First-principles data

With HSE06, we obtain for H_O in a-InSnO (In:Sn = 5:1) (n-type limit (E_F at the CBM), references ½O₂ and ½H₂) (remark: a learned potential made the glass; not checked against measurements; some of its traps are shallow in r2SCAN, and may ionise in a larger cell; at some sites another trap is over 1 eV lower) a standard deviation over sites of the formation energy (charge -1) of 0.77 eV.